Q: What does r2SCAN give for Ti2V2GeSi in P4mm?
A: The density of states within about 0.4 eV of the Fermi level is 0.553 states/eV per atom.

Q: What does SOGGA give for a Sb_Mo center (3-fold site) in MoVS3Te in P3m1 (1 out of 6)?
A: The density of states within about 0.4 eV of the Fermi level is 0.476 states/eV per atom, the spin polarisation near the Fermi level is -19.57 %, the net spin moment of the cell is 4.319 μB and the largest spin moment on one atom is 0.760 μB.